Simulation summary

1. C$_{10}$H$_{16}$Ga$_2$ in P2$_1$/c, monoclinic: r2SCAN+rVV10 energy offset between the first and second valence bands 0.00 eV